Computed values

PBEsol predicts that MgNiTi2O6 [No. 146] (biaxial ε∥ = +2%, (0001) plane) has a lattice constant a of 5.120 Å, a lattice constant c of 13.53 Å, a density of 4.456 g/cm³, a mean distance to the nearest neighbour of 1.917 Å, a shortest distance from Ti to its first shell of neighbours of 1.880 Å and a longest distance from Ti to its first shell of neighbours of 2.109 Å.